Q: What does DFT (PBEsol) give for Pd5Sn [C2/m] ((010) in-plane biaxial strain of +3%, no out-of-plane cell relaxation)?
A: The electronic density of states near the Fermi level (within about 0.2 eV) is 0.784 states/eV per atom, the ΔE vs. the undeformed cell is 31.38 meV per atom and the mean in-plane stress (negative in compression) is 9.988 GPa.

Task: estimate the r2SCAN meta-GGA result for TiGeSi [P4/mmm] (at the lattice parameters of WGeSi).
Answer: electronic density of states near the Fermi level (within about 0.2 eV) 0.778 states/eV per atom, direction-averaged Drude plasma frequency 5.798 eV, basal-plane Drude plasma energy ħω_p 6.072 eV, Drude plasma frequency for light polarized along c 5.207 eV, (ρλ)_avg over directions 8.358 10⁻¹⁶ Ω m² and bulk resistivity × MFP, basal plane 7.516 10⁻¹⁶ Ω m²